Calculated properties

Formula, Symmetry, Theory, ΔHf [eV atom⁻¹], measured
In3NPAs, Imm2, PBEsol, 0.00, -
Hg2Mg3S4Se, R3m, PET-MAD-S 1.6 (machine-learned potential), -1.07, -
HfGeZr2O8, I-42m, MACE-MPA-0 (machine-learned potential), -3.15, -
Ge2S3Te, P3m1, PBE+D3(BJ), -0.23, -
SiO2 (silicon dioxide), I4/mmm, PBE, -2.80, "SiO2 (alpha, P3121): formation enthalpy -910.94 kJ/mol (298 K)"
Sc4InN5, R-3m, LDA, -1.91, -
Hg7S4Se3, R3m, PET-OMAD-S+D3(BJ) (machine-learned potential), -0.18, -
Sn4C3Ge, Amm2, rev-vdW-DF2, 0.88, -